First-principles data

1. Cd4HgSSe4 (space group R3m): DFT-LDA (remark: doubtful: it includes the strain energy of another functional's geometry) formation energy -0.47 eV/atom